First-principles data

Compound, Symmetry, Method, Volume [Å^3/atom]
TaAu6Al, P4/mmm, AM05, 16.9